Simulation summary

Within r2SCAN+rVV10 shifted to the HSE06 gap, Ca$_{3}$SbP (Pnma) is found to have an index of refraction for a-polarized light (589 nm) of 3.62, a RI at 589 nm (along b) of 3.46 and a refractive index for 589 nm light polarised parallel to the c-axis of 3.46.
Within r2SCAN, Mn$_{6}$AlGe (Pm$\bar{3}$) is found to have a 4p-projected electron count per Ge site in the occupied bands of 3.6 and a centre of gravity of the occupied Ge 4p states with respect to the Fermi energy of -3.88 eV.
C$_{8}$H$_{22}$Br$_{2}$Si$_{3}$ (C2/c) was studied in r2SCAN+rVV10, where its distance to the convex hull equals 124 meV per atom, its cohesive energy per atom equals 3.92 eV/atom and its ρ equals 1.61 g/cm3.
Within r2SCAN, HfTi$_{2}$ (Cmcm) is found to have an ε$_{1}$ at 633 nm of -1.0 and an imaginary permittivity ε″ at 633 nm of 30.
MnV4Se8 (F-43m) was studied in r2SCAN, where its B/G equals 1.96, its compressional wave velocity equals 4.38 km s⁻¹, its shear-wave speed c$_{s}$ equals 2.42 km s⁻¹, its average acoustic velocity equals 2.69 km s⁻¹, its Debye characteristic temperature equals 290 K and its minimum lattice thermal conductivity equals 0.67 W/(m K).
Within r2SCAN+U, SrMo(PO$_{4}$)$_{2}$ (P$\bar{1}$) is found to have an average volume of strontium atoms by Bader partitioning of 17.8 Å³, an average volume of molybdenum atoms by Bader partitioning of 11.5 Å³, an average volume of phosphorus atoms by Bader partitioning of 2.8 Å³ and an average volume of oxygen atoms by Bader partitioning of 15.9 Å³.
Within r2SCAN+rVV10, ordered Cs$_{0.5}$Rb$_{2.5}$Bi (P3m1) is found to have a dE_g/dP of 70.0 meV/GPa, a computed band-gap deformation potential dE_g/d ln V of -0.74 eV, a computed direct band gap deformation potential ∂E$_{g}$,dir/∂ln V of -1.15 eV and a bulk modulus of elasticity of 10.6 GPa.
Within r2SCAN, Li$_{2}$MgTeSe$_{4}$ (Imma) is found to have a m$_{h}$* along c of 0.19 m_0, an effective hole mass parallel to b of 1.1 m_0 and a hole effective mass along [100] of 1.2 m_0.
Within r2SCAN+rVV10, C$_{4}$H$_{3}$BrN$_{2}$O (P2$_{1}$/c) is found to have a m$_{e}$* of 4.40 m_0.
Within r2SCAN, MgTa2Co3Sb3 (Cc) is found to have an EFG tensor eigenvalue V$_{zz}$ for Mg of -0.29 ×10²¹ V/m², a Mg quadrupolar asymmetry parameter η$_{Q}$ of 0.53, an absolute value of the nuclear quadrupole coupling constant of magnesium of 1.39 MHz and a highest pure quadrupole resonance frequency of magnesium of 0.397 MHz.
Within r2SCAN+rVV10 shifted to the HSE06 gap, P$_{4}$O$_{7}$S (P$\bar{1}$) is found to have an index of refraction at 42° to the a-axis for a wavelength of 589 nm of 1.71, a principal refractive index at 589 nm (31° from b) of 1.78 and a refractive index at 589 nm at 25° to the c axis of 1.91.
Within HSE06, Tl$_{2}$MnV$_{2}$Se$_{6}$ (C2/m) is found to have a computed energy band gap of 0.00 eV.
AgCoPuCl$_{6}$ (P$\bar{3}$1c) was studied in r2SCAN+U, where its d$_{NN}$(Co–Cl) equals 2.47 Å, its d$_{NN}$(Pu–Cl) equals 2.73 Å and its d$_{NN}$(Ag–Cl) equals 2.78 Å.
Within r2SCAN, Zr$_{3}$AuC$_{2}$ (P6$_{3}$/mmc) is found to have a spectral reflectance R(λ) at 450 nm of 44 %, a spectral reflectance R(λ) at 550 nm of 45 %, a spectral reflectance R(λ) at 633 nm of 47 % and a spectral reflectance R(λ) at 650 nm of 48 %.
LaAgAuGe$_{2}$ (I$\bar{4}$m2) was studied in r2SCAN, where its 5d-projected electron count per La site in the occupied bands equals 2.1, its centre of gravity of the occupied La 5d states with respect to the Fermi energy equals -2.63 eV, its 4f-projected electron count per La site in the occupied bands equals 0.2, its centre of gravity of the occupied La 4f states with respect to the Fermi energy equals -1.83 eV, its 4d-projected electron count per Ag site in the occupied bands equals 9.7 and its centre of gravity of the occupied Ag 4d states with respect to the Fermi energy equals -5.33 eV.
MnTi$_{5}$(PO$_{4}$)$_{6}$ (P1) was studied in HSE06, where its computed energy band gap equals 1.37 eV.